Simulation summary

With r2SCAN ΔSCF on HSE06 geometries, we obtain for an O atom (bonded to 2 Si at 1.61 to 1.68 Å with an angle of 131°; 3.1 Å from the defect's centre; 1.5 Å into the amorphous SiO2 from the interface) at a Si dangling bond (backed by three Si, a centre of the Pb family) (charge -1; 0.7 Å into the Si from the interface) in a stack of SiO2 film on the Si(001) substrate in model 3 (remark: atoms' shifts narrowly missed their lab check; one small model of the interface) an O 1s core-level shift with respect to the mean binding energy in the interior of a-SiO2 without the defect of -1.52 eV.
Calculations on an O atom (neighbours Ga at 1.82 Å (which has 5 O), Zn at 1.94 Å (4 O), In at 2.09 Å (5 O); 2.69 Å from the defect) at an O vacancy holding one H (charge -1; as H on metal; the missing O was bonded to 2 In and 2 Zn; nearest metals Zn at 1.6 Å, Zn at 2.2 Å, In at 2.3 Å, In at 2.6 Å and Zn at 3.1 Å) in amorphous InGaZnO4 with r2SCAN ΔSCF (remark: not checked against measurements; a learned potential made the glass; it may ionize in a larger cell; metals trap two of the electrons, and in HSE06 such forms are almost never as stable as charge +1; includes a lasting rearrangement of the glass; without the cell's charged background, about 0.2 eV higher per unit of positive charge) yield an O 1s BE shift vs. mean O BE of the defect-free film of -0.50 eV.
With HSE06 ΔSCF on r2SCAN geometries, we obtain for an O atom (of a hydroxyl; neighbours Zn at 1.97 Å (which has 6 O), Ga at 2.17 Å (5 O), In at 2.22 Å (5 O); H at 1.000 Å; 1.0 Å from the defect) at interstitial H (charge -1; as a hydroxyl; nearest metals Zn at 2.5 Å, Zn at 2.5 Å, Zn at 2.6 Å, Ga at 2.7 Å and In at 2.8 Å) in a-InGaZnO (In:Ga:Zn = 1:1:2) (remark: a learned potential made the glass; metals trap two of the electrons, and in HSE06 such forms are almost never as stable as charge +1; includes a lasting rearrangement of the glass; without the cell's charged background, about 0.2 eV higher per unit of positive charge) an O 1s BE shift vs. mean O BE of the defect-free film of 0.32 eV.
With r2SCAN ΔSCF on HSE06 geometries, we obtain for an O atom (bonded to 2 Si at 1.63 to 1.64 Å with an angle of 146°; at the Si/SiO2 interface at the channel's upper face) in a stack of Al-doped HfO2/SiO2 on Si(001) (remark: atoms' shifts narrowly missed their lab check; one small model of the interface) an O 1s binding energy shift with respect to the average peak position within the amorphous SiO2 on the upper surface of the channel of -1.09 eV.